Calculated properties

Task: estimate the PBE result for cubic RbNiCrF6 in F-43m.
Answer: formation energy -2.3 eV/atom

Task: estimate the HSE06 result for monoclinic K2BiBS4 in P2_1/m.
Answer: theoretical least direct gap 2.69 eV

Task: estimate the HSE06 result for orthorhombic LaBiO2Te in Cmcm.
Answer: theoretical least direct gap 1.96 eV

Task: estimate the HSEsol result for monoclinic Rb2TiTeS2 in C2/m.
Answer: magnetic moment 0.0 μB/atom

Task: estimate the r2SCAN+rVV10 result for tetragonal Rb2(N3)Br in P4/mbm.
Answer: volume 23 Å³/atom

Q: What does r²SCAN give for hexagonal CaAuBi in P6_3mc?
A: The density is 9.16 g/cm³, the energy above competing phases is 33 meV/atom, the cohesive energy is 3.38 eV/atom and the states at Fermi level is 0.07 per eV per atom.

Task: estimate the r²SCAN result for cubic BeThO3 in Pm-3m.
Answer: volume 10 Å³/atom

Task: estimate the HSE06 result for trigonal CsSb(PO4)2 in P-3.
Answer: theoretical least direct gap 5.48 eV, density 3.82 g/cm³ and energy above competing phases -40 meV/atom

Task: estimate the PBE result for Ti2TaCo2Si3 in Cmcm.
Answer: density 7.27 g/cm³, cohesive energy 6.05 eV/atom and states at Fermi level 0.70 per eV per atom

Task: estimate the r²SCAN result for CoGe in P6/mmm.
Answer: volume 13 Å³/atom

Task: estimate the HSE06 result for Ba10Tb6O15I8 in Pmmm (remark: 4f levels left out).
Answer: theoretical band gap 4.1 eV

Q: What does r2SCAN+rVV10 give for orthorhombic AgPtAsS2 in Cmc2_1?
A: The formation energy is -0.4 eV/atom.